Calculated properties

4H-silicon carbide, vanadium at the silicon position, in its lowest form at each charge | HSE06 (remark: its two charges lie on unlike sites or axes; not checked against measurements) | transition level ε(0/+) measured from the VBM 1.07 eV | rate of change with pressure of ET − EV for the (+1/0) level 12 meV/GPa | pressure derivative of the (+1/0) level depth below the conduction-band minimum -9 meV/GPa
ruthenium metal in P63/mmc, S atom adsorption on the (0001) surface, unreconstructed, with the B step (close-packed, with a triangular microfacet), on the vicinal (01-19) surface with terraces 10.5 Å wide on average, between A and B steps in turn, one S per 8.1 Å of step, with S at the step, in an hcp hollow, bonded to 1 Ru of the step's edge and 2 Ru of the terrace | PBEsol (remark: not checked against measurements; on a coarse k-mesh; may be a saddle) | relative energy ΔE with respect to the preferred site at the step 0.26 eV
the reaction HCHO* → CH2* + O* on Mo(110) precovered with 8.9 Cl per nm², 1.12 nm² cell | rev-vdW-DF2 (remark: the layer rearranges into a higher form than its reference, and a lower one may exist) | r(C···O) of the scissile bond in the transition structure 1.82 Å | ν_imag of the transition state (magnitude, slab frozen) 510 cm^-1 | Bader charge on the adsorbate in the transition state (net) -1.09 e | ΔE_ZPE‡ for the forward reaction -0.06 eV
AlN(0001), with NH2 on three in four of the top Al atoms and NH3 on the rest, then modified (NH2 replaced by Cl: 1.0 per nm²), recoil ejection of Cl from the surface, kick along the outward normal to the Cl atom, which has 1 Cl-Al bond to the surface and lies 0.22 Å below the highest atom, 1.00 nm² cell at 0 K, one trajectory after a recoil of 6.736 eV | r2SCAN molecular dynamics | sphere-integrated magnetic moment on the Cl after 8.78 fs 0.00 Bohr magnetons | sphere-integrated magnetic moment on the Cl after 17.78 fs 0.00 Bohr magnetons | sphere-integrated magnetic moment on the Cl after 26.78 fs 0.00 Bohr magnetons | sphere-integrated magnetic moment on the Cl after 37.28 fs 0.00 Bohr magnetons | sphere-integrated magnetic moment on the Cl after 46.28 fs 0.00 Bohr magnetons | sphere-integrated magnetic moment on the Cl after 58.28 fs 0.00 Bohr magnetons
InGaZnO4 glass, reaction Ga-O + HCl → Ga-Cl + H-O of one molecule with one Ga-O bond, at one 1.91 Å bond picked for a low transition state and for a low product, with the attacked Ga bonded to 5 O, and the leaving O to 3 Ga at angles of 125° and 131° to the bond | r2SCAN+rVV10 (remark: a learned potential made the glass; other bonds change too; the molecule falls apart with no barrier; includes a lasting rearrangement of the glass) | ZPE(products) − ZPE(free reactant molecule) − ZPE(empty glass) 0.15 eV
the reaction HCl* + O* → OH* + Cl* on Mo/N-terminated β-Mo2N(001) | harmonic transition-state theory on RPBE//rev-vdW-DF2 (remark: no saddle, as the path falls straight to the products) | log10 of the forward rate constant in site⁻¹ s⁻¹ at 200 °C and unit coverages 13.0 | log10 of the forward rate constant in site⁻¹ s⁻¹ at 300 °C and unit coverages 13.1 | log10 of the forward rate constant in site⁻¹ s⁻¹ at 400 °C and unit coverages 13.0
atomic H adsorbed on Ru/Si-terminated CsCl-type RuSi(110) precovered with 3.1 PF3 per nm², 0.97 nm² cell | rev-vdW-DF2 | net QTAIM charge on the adsorbate -0.17 e | change in surface work function after adsorption 0.07 eV | highest-frequency harmonic mode of the adsorbate 1861 cm^-1
β-Si3N4(0001) with NH2 and NH coverages of 6.0 and 6.0 nm⁻², band of the antisymmetric Hf-N stretch of NH2 bonded to Hf (2 modes per cell) at the reacting site after the step N-HfCl(NH2)2* + NH3 → N-Hf(NH2)3* + HCl (earlier: HfCl4 binds at N-H and loses Cl as HCl, then NH3 replaces the grafted group's Cl with NH2, releasing HCl (twice)), 1.5 nm² cell | PBEsol (remark: such values missed their lab check in r2SCAN+rVV10; the product may have lower forms; less sure, as it couples to atoms that were held) | intensity-weighted band centre (harmonic) 506 cm^-1